DFT results

Task: estimate the rev-vdW-DF2 result for the reaction W(OH)F4* → WOF4* + H* on Si-terminated tetragonal WSi2(112).
Answer: d(O–H) at the transition state for the bond being cleaved 1.12 Å, rigid-slab imaginary frequency at the first-order saddle point, given as a positive number 576 cm-1, Bader charge on the adsorbate in the transition state (net) -0.88 e and ZPE difference between transition state and initial state -0.17 eV

Q: What does rev-vdW-DF2 give for the loss of one H atom from adsorbed CH3CHOH to the Co(0001) surface, leaving CH3CHO* and H*?
A: The d(O–H) at the transition state for the bond being cleaved is 1.35 Å, the rigid-slab imaginary frequency at the first-order saddle point, given as a positive number is 1292 cm-1, the Bader charge on the adsorbate in the transition state (net) is -0.43 e and the ZPE difference between transition state and initial state is -0.24 eV.

Q: What does rev-vdW-DF2 give for the elementary step Me-amd_ads + HCOOH_ads → HMe-amd_ads + HCOO_ads on the (0001) facet of Ru (HMe-amd: N,N'-dimethylacetamidine, Me-amd: N,N'-dimethylacetamidinate)?
A: The d(O–H) at the transition state for the bond being cleaved is 1.15 Å, the transition-state N–H distance for the bond being formed is 1.40 Å, the rigid-slab imaginary frequency at the first-order saddle point, given as a positive number is 684 cm-1, the Bader charge on the adsorbate in the transition state (net) is -0.84 e and the ZPE difference between transition state and initial state is -0.11 eV.

Task: estimate the rev-vdW-DF2 result for the reaction H2O* → OH* + H* on Mo(110) precovered with 2.3 (Cp) per nm² (1.75 nm² cell).
Answer: d(O–H) at the transition state for the bond being cleaved 1.23 Å, rigid-slab imaginary frequency at the first-order saddle point, given as a positive number 1222 cm-1, Bader charge on the adsorbate in the transition state (net) -0.43 e and ZPE difference between transition state and initial state -0.18 eV